Q: What does HSE06 give for tetragonal In2GeO [No. 122]?
A: The bulk modulus B is 71 GPa.

Task: estimate the PET-MAD-S 1.6 (machine-learned potential) result for trigonal CaLaIr [No. 156].
Answer: bulk modulus B 26 GPa